{"compound": "Hf4Si3Ge", "space_group": "No. 10", "method": "DFT-PBEsol", "crystal density [g/cm3]": 10.47, "⟨d_NN⟩ [Å]": 2.707, "lattice parameter a [Å]": 4.694, "b-axis lattice constant [Å]": 3.870, "length of lattice vector c [Å]": 7.627, "lattice angle β of the conventional cell [degrees]": 94.50}